Calculated properties

crystal  space group  case  functional  calculated band gap [eV]
RbCd4P2Sb  R-3m  lattice fixed to that of RbCd4P2As  DFT-PBEsol  0.00
Nb2Ru5Ir  Pmmm  -  DFT-PBEsol  0.00